Simulation summary

Q: What does PET-OMat-S (machine-learned potential) give for In2NaAgSe4 [I-42m, No. 121]?
A: The atomic volume is 30.1 Å^3/atom.

Task: estimate the LDA result for GaSc2F9 [P-3m1, No. 164] (uniaxial [0001] strain of -1.2%) (remark: doubtful).
Answer: hole conductivity effective mass (directional harmonic mean) 3.013 m₀

Q: What does r2SCAN give for Na2NiCrF7 [Imma] (-1% biaxial strain in the (001) plane)?
A: The longest Cr bond length in the first coordination shell is 1.933 Å and the lattice strain Δd/d0 of the (001) planes is 0.804 %.

Task: estimate the r2SCAN result for Ru3Co2Al5 [P2/m].
Answer: atomic volume 12.6 Å^3/atom

Task: estimate the SOGGA result for CuBa2B2O6 [R-3m, No. 166].
Answer: calculated energy band gap 0.00 eV

Task: estimate the r2SCAN result for InCo3Y3 [Cmcm, No. 63] (remark: doubtful: two programs disagree under PBEsol).
Answer: magnetic moment per atom 0.35 μ_B/atom

Q: What does Stillinger-Weber (force field) give for Zn2Cd5Se7 [R3m, No. 160]?
A: The atomic volume is 26.1 Å^3/atom.

Task: estimate the HSE06 result for HfNi6Ge6 [P6/mmm] (-1.5% biaxial strain in the (0001) plane).
Answer: calculated energy band gap 0.00 eV